First-principles data

crystal; case; method; electron affinity χ [eV]
LaOBiS2; sheet, -1.6% biaxial strain in its plane; HSE06@PBE; 4.12
SnPt2Te6; 2D sheet; GGA-PBE; 4.34